Simulation summary

formation of HfF$_3$ and CH$_3$F from HfF$_4$ and CH$_3$ via gas-phase abstraction / ωB97X-D3(BJ) / Hf-F distance (reacting bond in the first reactant) 1.90 Å / Hf-F Mayer bond order (reacting bond in the first reactant) 0.98 / Hirshfeld charge on the Hf in the first reactant 1.07 e
a-HfO$_2$ with a surface OH coverage of 6.7 per nm², SnCl4 adsorbed, 1.19 nm² supercell / optB88-vdW//r²SCAN+rVV10 (remark: not checked against measurements; one patch of a glass that a learned potential made) / molecular adsorption energy (negative if bound) -1.96 eV
reaction H$_2$O + Si(OH)$_3$(CH$_2$Cl) → CH$_3$Cl + Si(OH)$_4$ in aqueous solution, 1 M undissociated species in pure water, implicit solvent only / r²SCAN-D4/SMD//B3LYP-D4 (remark: checked against only a few measurements) / Gibbs energy of reaction at 25 °C -115.6 kJ/mol
bilayer of WSSe (Se-W-S from the bottom) on MoSSe (S-Mo-Se from the bottom) in AbA BcB stacking, stacking written from the bottom layer up, anion sites capitalized, lattice mismatch fully accommodated by strain / rev-vdW-DF2 (remark: not checked against measurements) / valence band maximum relative to the vacuum above -5.956 eV / conduction band minimum relative to the vacuum above -4.654 eV
diamond (Fd-3m) with 0.781% of the C atoms replaced by N (1.4×10²¹ cm⁻³), ordered neutral dopants, r2SCAN lattice parameters of the pristine host, site symmetry 3m, spin-orbit coupling neglected / LAK on r²SCAN geometries (remark: not checked against measurements) / magnetic moment per dopant 1 μB / magnetic moment on N 0.18 μB / magnetic moment on N's neighbors 0.42 μB
gaseous GeI, name: iodogermylidyne radical / r²SCAN-D4//ωB97X-D3(BJ) (remark: not checked against measurements) / vertical ionization energy 7.34 eV / adiabatic ionization energy 7.30 eV / adiabatic electron affinity 1.59 eV
the gas-phase reaction Si(vinyl)(NMe2)3 → SiH(NMe2)3 + C2H2 / PBE0-D3(BJ) (remark: not checked against measurements) / reaction enthalpy at 298 K 203.7 kJ/mol / reaction entropy at 298 K and 1 bar 144 J/(mol K)
CaF2 [Fm-3m], O on F's site next to interstitial H, charge 0, C3v symmetry, local vibrational mode: the highest of 2, mainly a stretch of O-H / DFT-r2SCAN / isotope shift of the harmonic wavenumber (D in place of the defect's H) -1016.4 cm-1 / harmonic H/D wavenumber ratio (D in place of the defect's H) 1.373 / isotope shift of the harmonic wavenumber (¹⁸O in place of ¹⁶O at the defect's O) -12.6 cm-1
surface-fluorinated β-Ga$_2$O$_3$(010), 11.6 F nm⁻², reaction Ga* + 3 F* + 2 PEt3(g) → Ga vacancy + GaF3(PEt3)2(g) at a top Ga atom (originally bonded to 3 F and 2 O), 1.37 nm² surface cell / HSE06-D3(BJ)//r²SCAN+rVV10 (remark: not checked against measurements; the surface is metastable, as it has a lower form) / overall reaction energy per atom removed 1.69 eV
native cobalt oxide, modelled as wurtzite CoO(0001) with 5.7 bridging OH/nm², reaction MoCl5 → MoCl4* + Cl* at a full inhibitor layer of acetic acid (bound by AcOH + OH* → C2H3O2* + H2O; 5.7 per nm²), surface cell area 1.40 nm², p = 10 Pa / transition-state theory on r²SCAN+rVV10 (remark: not checked against measurements; a higher saddle may lie on the way; a surface atom is drawn up, over an unknown barrier; from a constrained structure, not a true saddle; its electronic state is in doubt; the adsorbed precursor is ionized, so this holds only at about one per cell; the constraint may raise the top; with estimated vibrations) / log10 of the net rate per site in s⁻¹, ignoring competing reactions (250 °C) -15.7 / log10 of the net rate per site in s⁻¹, ignoring competing reactions (400 °C) -12.3 / log10 of the net rate per site in s⁻¹, ignoring competing reactions (550 °C) -10.2
bare Ir(111), W atom (in Cl5W; bonded to 5 Cl, and to 3 Ir of the surface) of reacted WCl6 (split into Cl5W (on Ir) and Cl (on Ir)), coverage 0.98 per nm² / r²SCAN ΔSCF on r²SCAN+rVV10 geometries (remark: its lab check passed, but had no case like this; its calibration, in a metal, may not carry over; other products may be lower; less sure for a transition metal in a compound) / core-level W 4f7/2 binding energy (from the Fermi level, calibrated to one measured line) 32.45 eV
anatase TiO$_2$ supercell of 8 formula units with 1 Ti replaced by Ca and 2 H added interstitially, most stable configuration found, fully relaxed cell, P1 symmetry, ideal anatase axes with a ≤ b / r²SCAN+rVV10 (remark: this method missed its lab check; the cell is polar, so this may be a frozen ferroelectric's response) / soft-mode frequency along a 270 cm-1 / soft-mode frequency along b 132 cm-1 / soft-mode frequency along c 268 cm-1 / soft-mode share of the ionic permittivity along a 0.14 / soft-mode share of the ionic permittivity along b 0.23 / soft-mode share of the ionic permittivity along c 0.23